- FeCo2Pt (space group Pmmm), (110) surface, 4.2 Å film: DFT-PBE density of states within about 0.2 eV of the Fermi level 0.979 states/eV per atom, spin polarisation near the Fermi level -59.34 %, largest spin moment on one atom 2.844 μB